DFT results

hexagonal CaAs (P$\bar{6}$2m, #189) by AFQMC on cohesion (with the RPA's size correction) → E$_{coh}$ (AFQMC) 3.59 eV atom⁻¹, correlation share of E$_{coh}$ 43 %
orthorhombic LaYC$_{2}$ (Pmn2$_{1}$, #31) by the RPA on formation and cohesion (on r2SCAN's orbitals) → RPA formation energy -0.28 eV atom⁻¹
triclinic CaLa$_{2}$IrO$_{6}$ (P$\bar{1}$, #2) by DFT-r2SCAN → calculated density 7.32 g cm⁻³, energy relative to competing phases 15 meV atom⁻¹, E$_{coh}$ 6.21 eV atom⁻¹
monoclinic Al$_{2}$W$_{3}$N$_{6}$ (Cm, #8) by a learned potential, Reuss's bound at 300 K, on a structure that the potential relaxed and DFT didn't → Reuss-averaged bulk modulus B$_{R}$ at 300 K (ML potential) 294.2 GPa
GaTaO2 (Pmma) by DFT-r2SCAN → magnetic moment 0.00 Bohr magnetons per atom
orthorhombic Al$_{2}$Te$_{2}$S (Imm2, #44) by r2SCAN+rVV10 → ΔE$_{f}$ -0.74 eV atom⁻¹
triclinic IrMo$_{3}$O$_{12}$ (P1, #1) by r2SCAN+U → magnetic moment 0.00 Bohr magnetons per atom
tetragonal LiInS (P4/nmm, #129) by DFT-HSE06 → theoretical E$_{g}$ (direct) 1.62 eV